Calculated properties

crystal & space group & system & functional & remark & ΔE$_f$ [eV] \\
\hline
PtNiS$_2$ & R3m & neutral antisite Ni on the S sublattice (next to 3 Ni), 28-atom cell, chemical potentials of the pure elements & DFT (LDA) & doubtful: it includes the strain energy of another functional's geometry & 2.98 \\
Al$_2$Ga$_2$AsPSb$_2$ & Pm & neutral vacancy on the Sb sublattice (site 2 of 2), 32-atom cell, chemical potentials of the pure elements & DFT (PBE) & - & 2.00 \\
AlB2-type MgB$_2$ & - & neutral vacancy on the B sublattice, 24-site supercell, μ_B at the B-rich limit & DFT (LDA) & - & 1.93 \\
Lu$_2$NbVO$_8$ & I$\bar{4}$ & neutral vacancy on the Lu sublattice (site 1 of 2), 24-atom cell, chemical potentials of the pure elements & DFT (PBEsol) & doubtful & 14.58 \\
ZnGePAs & R3m & neutral P vacancy, 28-atom cell, from the pure elements & DFT (PBE) & - & 1.11 \\
Ti$_4$Co$_7$Ge$_6$ & Im$\bar{3}$m & neutral antisite Co on the Ge sublattice, 34-atom cell, chemical potentials of the pure elements & DFT (PBE) & - & 1.33 \\
Hf3ZrSe8 & P-3m1 & neutral Hf vacancy (site 1 of 2), 36-atom cell, from the pure elements & PET-OMat-S+D3(BJ) (machine-learned potential) & - & 7.14 \\
InScAlN3 & P3m1 & neutral Al-on-In antisite, 24-atom cell, from the pure elements & WC & doubtful: it includes the strain energy of another functional's geometry & -2.59 \\
ordered In$_2$S$_{2.5}$Se$_{0.5}$ & C2 & neutral antisite Se on the S sublattice (site 1 of 3), 40-atom cell, chemical potentials of the pure elements & PET-OMat-S (machine-learned potential) & - & 0.17 \\
Li$_3$BS$_3$ & Pnma & neutral vacancy on the S sublattice (site 2 of 2), 28-atom cell, chemical potentials of the pure elements & r2SCAN+D3(BJ) & doubtful: it includes the strain energy of another functional's geometry & 4.38 \\
SiGe$_3$N$_4$O$_2$ & P1 & neutral vacancy on the Ge sublattice (site 3 of 3), 30-atom cell, chemical potentials of the pure elements & PW91 & doubtful: it includes the strain energy of another functional's geometry & 8.74 \\
ScTaGe$_2$Te$_2$ & P4mm & neutral vacancy on the Te sublattice (5-fold site), 24-atom cell, chemical potentials of the pure elements & PET-OMat-S (machine-learned potential) & - & 2.22 \\
SrAgNiAs$_2$ & I$\bar{4}$m2 & neutral vacancy on the As sublattice, biaxially strained by +2% in the (001) plane, supercell of 25 atoms, pure-element chemical potentials & PET-OMat-S (machine-learned potential) & - & 0.31 \\
WS$_3$ & Imma & neutral vacancy on the S sublattice (3-fold site), 32-site supercell, μ_S at the S-rich limit & DFT (PBEsol) & - & 1.98 \\
Na$_2$FeO$_4$ & Cmcm & neutral vacancy on the Na sublattice (6-fold site), 28-atom cell, chemical potentials of the pure elements & DFT (PBE) & - & 3.55 \\
GeBi2Sb2Te7 & P3m1 & neutral Ge-on-Bi antisite (site 1 of 2), 36-atom cell, from the pure elements & rVV10 & - & 0.56 \\